Q: What does RPBE//r2SCAN+rVV10 give for the reaction Si-H* + MoO2Cl2 → Si-MoO2Cl* + HCl (ligand exchange on a hydrogen-ended surface) on H-terminated Si(100)-(2×1) with one H per dimer atom (slab model with a 1.18 nm² lateral cell) (remark: not checked against measurements)?
A: The adsorption energy of the reactant before it reacts (negative values mean binding) is 0.42 eV, the reaction energy from separated reactants to separated products is 1.07 eV, the reaction energy from separated reactants to adsorbed products, before desorption is 1.30 eV and the desorption energy of the gaseous product is -0.23 eV.